Calculated properties

Calculations on Al1 Ge1 Na1 (P4/nmm, No. 129) with DFT-r2SCAN yield a ratio of bulk to shear moduli (K/G) of 1.57, a longitudinal sound velocity of 4.91 km/s, a transverse sound velocity of 2.88 km/s, an average acoustic velocity of 3.19 km/s, a θ_Debye of 344 K and a glass limit of κ_lat of 0.78 W/m·K. With DFT-r2SCAN, we obtain for Cu3 O4 Sr1 (Pm-3n, No. 223) a modulus of rigidity of 77.9 GPa, a tensile modulus of 200 GPa, a ν of 0.29, a D_calc of 6.24 g/cm3, a K of 155 GPa and a universal elastic anisotropy (AU) of 0.19. Calculations on C12H28Cl2CuN4O2 (P-1, No. 2) with r2SCAN+rVV10 shifted to the HSE06 gap yield a direct absorption onset at α = 1 μm⁻¹ of 3.36 eV, a calculated absorption onset relative to the band gap of 0.23 eV, a direct absorption onset at α = 10 μm⁻¹ of 5.48 eV, a linear absorption coefficient (direct transitions, 589 nm) of 0.00 per μm and an ideal solar cell efficiency for a 0.5 μm thick absorber with direct absorption only of 1.5 %. With DFT-r2SCAN, we obtain for La1 Mo1 N3 (Ama2, No. 40) a ΔE(VB1–VB2) of 0.35 eV. With r2SCAN+rVV10, we obtain for C3H12BN (P21/c, No. 14) a hydrostatic pressure coefficient of the energy gap of 187 meV/GPa, a calculated volume deformation potential of the band gap aV of -1.73 eV, a calculated rate of change of the minimum vertical gap with the natural logarithm of volume of -1.77 eV and a K of 9.2 GPa. Calculations on K1 O8 Pu1 S2 (P-1, No. 2) with r2SCAN+U yield a size of the spin moment per plutonium atom with spin-orbit interaction included of 4.37 μ_B and a net spin magnetisation including spin-orbit coupling of 4.85 μB per formula unit. Calculations on Bi1 N2 Sc3 (P63/mmc, No. 194) with DFT-r2SCAN yield a wavelength of the dip in reflectivity of 420 nm and a reflectance at the dip minimum of 29 %. With r2SCAN+rVV10, we obtain for Br4 Ca1 Eu1 (P2/m, No. 10) a first-neighbor distance r(Ca–Br) of 2.89 angstrom and a first-neighbor distance r(Eu–Br) of 3.00 angstrom. Calculations on Cr1 Mn1 Pt6 (P-6m2, No. 187) with DFT-r2SCAN yield a chromium 3d density of states at the Fermi energy per eV per chromium atom of 1.32, a manganese 3d density of states at the Fermi energy per eV per manganese atom of 0.28 and a platinum 5d density of states at the Fermi energy per eV per platinum atom of 1.03. With r2SCAN + spin-orbit coupling, we obtain for BaLa2MnS5 (I4/mcm) a magnetocrystalline anisotropy coefficient of 0.068 MJ/m³ and an E_MAE of 0.095 meV per magnetic atom. Calculations on Ce2 Cs2 Pa1 S6 (C2/m, No. 12) with r2SCAN+rVV10 yield an average Bader volume per Cs atom of 38.5 Å³, an average Bader volume per Ce atom of 20.8 Å³, an average Bader volume per Pa atom of 20.4 Å³ and an average Bader volume per S atom of 34.7 Å³. Calculations on Zr2PdGe2 (P4/mbm) with DFT-r2SCAN yield a n(Zr 4d) per atom summed over filled states of 3.1, a DOS-weighted average of E − EF over occupied Zr 4d states of -2.47 eV, a n(Pd 4d) per atom summed over filled states of 9.2, a DOS-weighted average of E − EF over occupied Pd 4d states of -3.66 eV, a n(Ge 4s) per atom summed over filled states of 1.3 and a DOS-weighted average of E − EF over occupied Ge 4s states of -9.63 eV.